formula & system & experiment & method & theoretical energy gap [eV] \\
\hline
rock-salt strontium oxide & under 12 GPa & SrO (Fm-3m) at ambient pressure: band gap 5.8 eV & r2SCAN & 3.74 \\